Calculated properties

PBEsol+DMFT gives a (100)-oriented tetragonal CaRh2Al2 surface in P4/nmm (d_slab = 4.3 Å) a largest lasting moment of a d shell in the paramagnet of 0.047 μB, a largest instantaneous moment of a d shell of 1.093 μB and a mass enhancement of the quasiparticles of 1.060.